According to DFT-PBEsol, zinc blende GaN co-doped with 4.17% Zn and 4.17% Ti on the cation sites (stress-free, one quasi-random Ga44Zn2Ti2N48 cell) (remark: not checked against measurements) has a total energy difference with respect to the wurtzite phase of 19.2 meV per formula unit.
According to r2SCAN+rVV10//rev-vdW-DF2, the reaction CCO* → C2* + O* on Ru(0001) precovered with 13.8 O per nm² (1.02 nm² cell) (remark: the same calculation in rev-vdW-DF2 missed its lab check on clean surfaces' barriers) has a forward activation barrier from the adsorbed reactant of 4.52 eV, a reverse activation barrier from the separately adsorbed products of 0.98 eV and a change in transition-state energy from the clean surface, with both energies relative to the gas of 4.23 eV.
According to DFT (r2SCAN), an O atom (bonded to 2 In and 1 Zn; 3.77 Å from the defect) at interstitial H (charge +1; as a hydroxyl; nearest metals Zn at 2.2 Å, In at 2.5 Å, In at 2.6 Å, Ga at 2.6 Å and In at 2.7 Å) in amorphous InGaZnO4 (remark: such values missed their lab check; a learned potential made the glass) has a ¹⁷O quadrupole coupling constant (C_Q) of 3.37 MHz and an asymmetry parameter η of the electric field gradient tensor of 0.16.
According to rev-vdW-DF2, CHCHCCCHCHC* on Ir(211) has a net charge of the adsorbed species by Bader analysis of -0.77 e, an adsorbate-induced work function change, one adsorbate per 1.09 nm² of -0.72 eV and an ω_max of the adsorbate (harmonic) of 3082 cm^-1.
According to r2SCAN with a full core hole, an O atom (neighbours Ga at 1.82 Å (which has 4 O), Ga at 1.87 Å (5 O), Ga at 1.94 Å (5 O); 3.14 Å from the defect) at an O vacancy (charge +2; the missing O was bonded to 3 Ga; nearest metals Ga at 1.8 Å, Ga at 2.2 Å, Ga at 2.4 Å, Ga at 2.4 Å and Ga at 3.2 Å) in Ga2O3 with an amorphous structure (1 eV broadening, energy scale calibrated to ZnO's measured peak) (remark: not checked against measurements; a learned potential made the glass; includes a lasting rearrangement of the glass) has an O K-edge XAS peak cross-section (1st of 2 peaks) of 1.08 Mb and a σ_peak (O K-edge, 2nd of 2 peaks) of 0.56 Mb.
At the r2SCAN-D4//PBE0-D3(BJ) level, the gas-phase reaction RhCp(chd) + H2 → RhH(chd) + CpH (chd: 1,3-cyclohexadiene) (remark: not checked against measurements; the saddle lies below the separated products; oxidative addition wasn't searched) shows a Δ‡H (one step, 298 K, from separated reactants) of 148.0 kJ mol⁻¹.
According to a mean-field microkinetic model on r2SCAN+rVV10//rev-vdW-DF2 (worse than guessing on published processes), thermal ALD of NiSi on Ni/Si-terminated NiSi(111) from NiCl2, then SiCl4, then H2 (doses: 10 Pa for 2 s then 100 Pa for 10 s then 100 Pa for 10 s, with 5 s purges) (remark: this model missed its lab check; growth from the precursor alone may be false; no growth of NiSi; that may be false, as this functional puts deposition too far uphill; the amount may depend on the film's assumed reach; a gap in growth may be false, as a full layer can jam in the model) has a net growth per cycle (GPC) of Ni at 400 °C of 0.025 atoms/nm² and a net growth per cycle (GPC) of Si at 400 °C of 0.0065 atoms/nm².
According to DFT (r2SCAN), an O atom (bonded to 1 In, 2 Ga and 1 Zn; 3.04 Å from the defect) at interstitial H (charge +1; as a hydroxyl; nearest metals Ga at 2.4 Å, Ga at 2.4 Å, Zn at 2.4 Å, Ga at 2.7 Å and Zn at 2.9 Å) in amorphous 1:2:1 indium-gallium-zinc oxide (remark: not checked against measurements; a learned potential made the glass; without the cell's charged background, about 0.2 eV higher per unit of positive charge; with the core hole its sign may differ) has an O 1s XPS binding energy shift (initial-state approximation) referenced to the mean of all O sites in the defect-free film of 0.61 eV and a ΔEB(O 1s, initial state) with respect to the same site in the defect-free cell of 0.46 eV.
According to ωB97X-D3(BJ), gaseous TiF2(OH)2⁺ (doublet, cation of: difluorodihydroxotitanium) has a distance from the titanium centre to a ligand fluorine atom of 1.718 angstrom, a minimum Ti–O distance between central atom and ligand of 1.715 angstrom, a longest Ti(center)–O(ligand) distance of 2.094 angstrom, a θ_F-Ti-F of 114 deg, a smallest angle between Ti–F and Ti–O bonds at the same Ti atom of 105 deg and a widest angle at titanium between Ti–F and Ti–O bonds of 116 deg.
At the DFT-PBEsol level, rock salt AlN with Gd on 4.17% of the cation sites (stress-free, one quasi-random Al46Gd2N48 cell) (remark: not checked against measurements) shows an a-axis lattice parameter of 4.101 angstrom.
At the hybrid DFT (HSE06) level, Zr on Hf's site next to a vacancy of O in monoclinic HfO2 (P21/c) (on the O site with 3 Hf neighbours at a mean 2.08 Å, net spin 1 μB at charge +1 and 0 μB at charge 0, in a metastable form at charge 0) (remark: such energies were too low in their lab check) shows a classical (Franck-Condon) emission energy for radiative electron capture at charge +1 of 0.64 eV and a vertical optical transition energy for electron ionization at q = 0 of 2.64 eV.
According to harmonic transition-state theory on optB88-vdW//rev-vdW-DF2, the Al(C2H5)Br2* → AlBr2* + C2H5* step on the Al-terminated (110) facet of γ-TiAl (remark: the same calculation in rev-vdW-DF2 missed its lab check on barriers) has a log10(k1/s⁻¹), forward step, T = 200 °C of 9.1, a log10(k1/s⁻¹), forward step, T = 300 °C of 9.7, a log10(k1/s⁻¹), forward step, T = 400 °C of 10.1, a 300 °C reverse rate constant per site at unit coverages, log10(k/s⁻¹) of 11.2 and a reactive sticking coefficient at 300 °C (log10) of 0.0.
According to ωB97M-V/SMD//B3LYP-D4, the aqueous cleavage of the Si-Si bond of Si(OH)3-SiH2OH (a cluster model of silicon) by water (3 further explicit waters, in pure water, associative path) (remark: this method missed its lab check) has a gas-phase electronic energy term in the Gibbs free energy barrier ΔG‡ at 25 °C of 34.9 kJ mol⁻¹, a ΔΔG‡_solv (continuum model, 25 °C) of 11.0 kJ mol⁻¹, a vibrational zero-point term in the activation Gibbs energy at T = 25 °C of 10.8 kJ mol⁻¹, a thermal enthalpy contribution to the Gibbs free energy of activation at 25 °C of -5.8 kJ mol⁻¹ and an entropic barrier −TΔS‡ at 25 °C of 55.8 kJ mol⁻¹.
According to DD-PBE0 on r2SCAN+rVV10 geometries, rutile TiO2 ((100) film at -3% biaxial strain, space group Pnnm) (remark: not checked against measurements) has a computed band gap of 3.26 eV.
At the harmonic transition-state theory on RPBE//rev-vdW-DF2 level, the reaction Al(CH3CH(CH2)CH3)2(CH3)* → Al(CH3CH(CH2)CH3)(CH3)* + CH3CH(CH2)CH3* on Al-terminated Al3Ti(110) shows a 300 °C reverse rate constant per site at unit coverages, log10(k/s⁻¹) of 3.4 and a reactive sticking coefficient at 300 °C (log10) of -13.6.
At the DFT (r2SCAN) level, an O atom (bonded to 2 In and 1 Ga; 2.59 Å from the defect) at interstitial H (charge -1; as H on metal; nearest metals Ga at 1.6 Å, Ga at 2.4 Å, Zn at 2.4 Å, Zn at 2.9 Å and In at 3.2 Å) in amorphous 5:1:6 indium-gallium-zinc oxide (remark: such values missed their lab check; a learned potential made the glass; usually not the lowest form at this charge) shows a ¹⁷O quadrupole coupling constant (C_Q) of 5.14 MHz and an asymmetry parameter η of the electric field gradient tensor of 0.60.
At the DFT-PBEsol level, aluminum atoms randomly occupying copper lattice sites in copper dialuminide (I4/mcm) (11.9 per 100 lattice sites, or 36% of the Cu sites) shows a DOS at EF of 0.29 states/(eV atom).
At the DFT (LDA) level, GaN:Sc (50 cat%), layered hexagonal structure with the layers fixed flat (clamped to the wurtzite phase's (0001) plane at -3% biaxial strain, one quasi-random Ga24Sc24N48 cell) (remark: not checked against measurements) shows an a-axis lattice parameter of 3.258 angstrom and a unit-cell parameter c of 4.750 angstrom.
According to DFT (r2SCAN), L10 PtZn (P4/mmm) (remark: not checked against measurements) has a ballistic-limit conductance per cross-sectional area, current crossing the (001) plane of 0.856 ×10¹⁵ S/m², a ballistic-limit conductance per cross-sectional area, current crossing the (100) plane of 0.659 ×10¹⁵ S/m², a ballistic-limit conductance per cross-sectional area, current crossing the (110) plane of 0.606 ×10¹⁵ S/m², a ballistic-limit conductance per cross-sectional area, current crossing the (101) plane of 0.718 ×10¹⁵ S/m², a ballistic-limit conductance per cross-sectional area, current crossing the (111) plane of 0.675 ×10¹⁵ S/m² and an orientation-averaged ballistic conductance per unit area of 0.702 ×10¹⁵ S/m².
At the DFT (r2SCAN) level, Sb substituting for N (Sb_N) in β-trisilicon tetranitride (charge +2, on the N site with 3 Si at 1.73 Å) shows a Bader partial charge q on one nitrogen atom lying 2.3 Å from the defect center of -2.15 e, a Si Bader charge (mean of 3 atoms, 2.4 Å from defect centre) of 2.91 e, a Bader partial charge q on one nitrogen atom lying 2.8 Å from the defect center of -2.25 e, a N Bader charge (mean of 6 atoms, 3.0 Å from defect centre) of -2.31 e, a N Bader charge (mean of 3 atoms, 3.1 Å from defect centre) of -2.30 e and a Si Bader charge (mean of 3 atoms, 3.2 Å from defect centre) of 3.06 e.
According to harmonic transition-state theory on optB88-vdW//rev-vdW-DF2, NHNH(a) → NHN(a) + H(a) on the Pt(111) facet (remark: the same calculation in rev-vdW-DF2 missed its lab check on barriers) has a log10(k1/s⁻¹), forward step, T = 200 °C of 7.1, a log10(k1/s⁻¹), forward step, T = 300 °C of 8.2, a log10(k1/s⁻¹), forward step, T = 400 °C of 9.0, a 300 °C reverse rate constant per site at unit coverages, log10(k/s⁻¹) of 4.7 and a reactive sticking coefficient at 300 °C (log10) of 0.0.
According to rev-vdW-DF2 with spin-orbit coupling, an antiparallel bilayer of SnSe2 in AbC AcB stacking (at +2% biaxial strain, sites lettered from the bottom, anions in capitals) (remark: not checked against measurements) has a valence band maximum with respect to the top-side vacuum level, at 0.41 of the Γ→K distance of -6.131 eV, a wavefunction weight on layer 1 from the bottom at the valence band edge Ev of 51 %, a wavefunction weight on layer 2 from the bottom at the valence band edge Ev of 49 %, a conduction band minimum at M relative to the top vacuum level of -5.593 eV, a CBM weight on layer 1 from the bottom of 32 % and a CBM weight on layer 2 from the bottom of 68 %.
At the HSE06 + transition-state theory with a kT/h prefactor level, a near-interface Si dangling bond with two C and one N back-bonds at nitrided SiO2 on 4H-SiC(11-20) (0.6 Å into the 4H-SiC from interface 1, total charge 0, reaction: Si-H → H in one of that atom's back bonds) (remark: one path at one site in one model; the bonds that change differ from those named; this method missed its lab check) shows a log10(kf/s⁻¹) with zero-point energy correction at 125 °C of -27.5, a log10(kf/s⁻¹) with zero-point energy correction at 400 °C of -10.8, a common logarithm of the zero-point-corrected back-reaction rate in s⁻¹ at 125 °C of 6.4 and a common logarithm of the zero-point-corrected back-reaction rate in s⁻¹ at 400 °C of 9.3.
According to PBEsol on rescaled r2SCAN geometries, a freestanding (111) thin film (t = 0.74 nm) of nickel monoaluminide (Pm-3m) (9 atomic layers, both faces Al-terminated, with 7.1 O atoms/nm² adsorbed in an ordered layer on the top face) (remark: this method missed its lab check on elements' work functions) has a work function Φ averaged over both faces of 3.99 eV.